At the r²SCAN+rVV10 level, SrLa4Bi5 in Immm shows an ε′(633 nm) of 6.2 and an imaginary dielectric function ε2(633 nm) of 8.0.
According to DFT-r2SCAN, Al3Pd4Y in R-3m, no. 166 has an ε′(633 nm) of -13 and an imaginary dielectric function ε2(633 nm) of 9.6.
According to DFT-r2SCAN, Cu5InSr in I-4m2, no. 119 has an ε′(633 nm) of -13 and an imaginary dielectric function ε2(633 nm) of 11.
At the DFT-r2SCAN level, LaCuAsF in P4/nmm shows an ε′(633 nm) of 16 and an imaginary dielectric function ε2(633 nm) of 10.